DFT results

Fe3Co2 (P4/mmm) was studied in r2SCAN, where its lattice parameter along the a axis equals 2.835 Å, its unit-cell parameter c equals 14.25 Å, its calculated density equals 8.278 g cm⁻³, its average nearest-neighbor distance equals 2.454 Å and its shortest interatomic distance d_min equals 2.445 Å.
A (001) surface slab of intermetallic MoIrAl (t_film ≈ 11 Å, surface ∥ parent {10-10}_hex, Cu replacing the outermost Al) was studied in PBEsol, where its vacuum work function equals 5.3 eV.